SevenNet-l3i5 (machine-learned potential) run on Cs2TaBr2I4 (space group C2/m, No. 12) finished: C44 = 4.12 GPa, νH = 0.323, polycrystalline longitudinal sound velocity = 1.638 km/s, vt (polycrystal) = 0.837 km/s, Debye temperature from elastic wave velocities = 79.26 K
PET-MAD-S 1.6 (machine-learned potential) run on Fr3OI (space group P63/mmc, No. 194) finished: C44 = 0.63 GPa, νH = 0.347, polycrystalline longitudinal sound velocity = 1.432 km/s, vt (polycrystal) = 0.693 km/s, Debye temperature from elastic wave velocities = 65.53 K
DFT-r2SCAN run on LuTeH (space group P-6m2) finished: C44 = 65.49 GPa, νH = 0.200, polycrystalline longitudinal sound velocity = 4.131 km/s, vt (polycrystal) = 2.530 km/s, Debye temperature from elastic wave velocities = 314.9 K
MACE-MPA-0 (machine-learned potential) run on Zr2Ni2GaSb (space group I-42d, No. 122) finished: C44 = 67.04 GPa, νH = 0.283, polycrystalline longitudinal sound velocity = 5.584 km/s, vt (polycrystal) = 3.072 km/s, Debye temperature from elastic wave velocities = 387.0 K